DFT results

Compound	Space group	Functional	Remark	Magnetization M [μB per atom]
NaCa3Mn4HSi8O23	P1, No. 1	r2SCAN+U	-	0.00
SrIn2P2	P6_3/mmc, No. 194	r2SCAN+rVV10	-	0.00
pyrochlore Ca2Os2O7	-	r2SCAN+U	-	0.00
Ho4Si3B8	P4/mbm, No. 127	DFT-r2SCAN	4f moments left out	0.00
NiFeTi2O6	P-1, No. 2	r2SCAN+U	-	0.00
PrSiC6	P6/mmm	r2SCAN+D4	4f moments left out	0.00
NaAlSi2As4	I-4, No. 82	DFT-r2SCAN	-	0.00
Ba20Bi3Sc8O28	P4/mmm, No. 123	DFT-r2SCAN	the magnetic order is undecided	0.02
HgAl2S4	Pc, No. 7	r2SCAN+rVV10	-	0.00
Fe10O11	C2, No. 5	r2SCAN+U+rVV10	-	0.00
PbCu2HgTe4	I-42m, No. 121	r2SCAN+rVV10	-	0.00
CaLaAlO4	Pnma, No. 62	DFT-HSE06	-	0.00